Calculated properties

Q: What does r²SCAN give for the Ca-Au compound Ca₅Au₆ (Immm, no. 71)?
A: The reflection dip wavelength λ_dip is 510 nm and the dip reflectance is 35 %.

Task: estimate the r²SCAN result for Ca2Rh5AgB2 (P4/mbm).
Answer: interband ε2 at 0.5 eV 37, interband ε2 at 0.75 eV 29, interband ε2 at 1 eV 28, interband ε2 at 1.25 eV 25, interband ε2 at 1.5 eV 25 and interband ε2 at 2 eV 21

Task: estimate the r²SCAN result for Y6Ag2Ge (P-62m).
Answer: electric field gradient Vzz at Ag 2.49 ×10²¹ V/m², asymmetry parameter of the electric field gradient at Ag 0.00, electric field gradient Vzz at Ge -6.70 ×10²¹ V/m², asymmetry parameter of the electric field gradient at Ge 0.00, unsigned quadrupole coupling constant (QCC) of Ge 31.8 MHz and max. NQR freq. (Ge) 5.30 MHz

Q: What does r2SCAN+rVV10 give for TeF4 (C2/c)?
A: The VB1–VB2 splitting is 0.58 eV.

Task: estimate the r²SCAN result for the Rh-Cu-Ga compound RhCuGa₄ (I4₁/amd, no. 141).
Answer: mean Bader charge on rhodium atoms -1.03 e, mean Bader charge on copper atoms -0.51 e and mean Bader charge on gallium atoms 0.39 e

Q: What does r²SCAN give for the Ca-Mg-Ag compound Ca₃MgAg₄ (P4/mmm, no. 123)?
A: The electric field gradient Vzz at Mg is 0.41 ×10²¹ V/m², the asymmetry parameter of the electric field gradient at Mg is 0.00, the unsigned quadrupole coupling constant (QCC) of Mg is 1.99 MHz, the max. NQR freq. (Mg) is 0.598 MHz, the electric field gradient Vzz at Ag is 4.23 ×10²¹ V/m² and the asymmetry parameter of the electric field gradient at Ag is 0.71.

Q: What does r²SCAN give for Y2Ru (I4/mcm)?
A: The CIELAB lightness is 78, the color coordinate a* is -5, the b* coordinate in CIELAB colour space is -1 and the CIELAB chroma C* is 5.

Task: estimate the r²SCAN result for Sc4MgIr5 (P4/mmm).
Answer: 3d orbital population per Sc atom (occupied states) 1.9, EF-referenced center of mass of the occupied Sc 3d partial DOS -2.69 eV, 5d orbital population per Ir atom (occupied states) 8.2 and EF-referenced center of mass of the occupied Ir 5d partial DOS -2.70 eV